DFT results

1. Ba3B2N4 (P2_12_12_1): r2SCAN meta-GGA (remark: without LO-TO splitting) highest zone-center phonon frequency 1742 cm⁻¹